DFT results

HgCuCsSe₂ in Cmme was studied in r2SCAN+rVV10, where its principal component of the electric field gradient at the mercury site equals 3.00 ×10²¹ V/m², its mercury electric field gradient (EFG) asymmetry parameter equals 0.77, its Hg quadrupolar coupling constant CQ (absolute value) equals 28.1 MHz and its highest ν_NQR(Hg) equals 15.4 MHz. AuPtCa₆ in Amm2 was studied in DFT (r2SCAN), where its principal component of the electric field gradient at the platinum site equals 8.12 ×10²¹ V/m², its platinum electric field gradient (EFG) asymmetry parameter equals 0.07, its principal component of the electric field gradient at the gold site equals 10.5 ×10²¹ V/m², its gold electric field gradient (EFG) asymmetry parameter equals 0.01, its Au quadrupolar coupling constant CQ (absolute value) equals 139 MHz and its highest ν_NQR(Au) equals 69.4 MHz. Within DFT (r2SCAN), IrSc₃ in Immm is found to have a principal component of the electric field gradient at the iridium site of -28.7 ×10²¹ V/m², an iridium electric field gradient (EFG) asymmetry parameter of 0.02, an Ir quadrupolar coupling constant CQ (absolute value) of 567 MHz and a highest ν_NQR(Ir) of 283 MHz. Sn₄PdIr in P4/mmm was studied in DFT (r2SCAN), where its principal component of the electric field gradient at the iridium site equals 3.56 ×10²¹ V/m², its iridium electric field gradient (EFG) asymmetry parameter equals 0.00, its Ir quadrupolar coupling constant CQ (absolute value) equals 70.2 MHz and its highest ν_NQR(Ir) equals 35.1 MHz.